TaWS2Se2 (Cm) by TM => density of states within about 0.2 eV of the Fermi level 0.449 states/eV per atom
BaIrPdIn₂ (P4/nmm, #129), neutral v_In (4-fold site), 30-atom supercell by DFT-r2SCAN => density of states within about 0.4 eV of the Fermi level 0.475 states/eV per atom
ilmenite-type ZnGeO3 (R-3), Fe substituting for Ge, 1 in 8 by DFT-HSE06 (remark: doubtful: it includes the strain energy of another functional's geometry) => substitution energy 2.29 eV
Nb3WSeTe7 (Cm), Sb substituting for Se, 1 in 4 by rVV10 (remark: doubtful: the cells may differ in a second way, such as a distortion that only some of them made, so their differences needn't come from the stated change) => density of states within about 0.4 eV of the Fermi level 0.695 states/eV per atom
(100)-oriented CoPSe surface (Pca2₁, #29), film thickness 11.0 Å by HISS (remark: doubtful: it includes the strain energy of another functional's geometry) => surface energy 1.23 J/m²
Ta3NbSn2O12 (P1) by DFT-HSE06 => calculated band gap 2.91 eV
(110)-oriented HfMnIr₂ surface (Fm3̄m, #225), film thickness 6.7 Å by r2SCAN+rVV10 => work function 4.69 eV
CsTlIn2I4 (P2/m), neutral Cs vacancy, 32-atom cell by DFT-HSE06 => calculated widest gap near the Fermi level 1.264 eV, calculated gap between filled and empty levels 0.736 eV, net spin moment of the cell 1 μB, largest spin moment on one atom 0.360 μB